When interstitial F at the coincidence interface of Al3Sc(111) with two sheets of graphene (one solute atom per 0.87 nm², matched at 3:16 surface cells, rotated by 30°, graphene strained by 1.8% and 1.8%) is calculated with r2SCAN+rVV10 (remark: not checked against measurements; an idealized interface, with no sites tried inside the graphene), the free-surface segregation energy from an interstitial site in bulk Al3Sc (negative if bound) (solute on the graphene fracture surface) is 1.39 eV.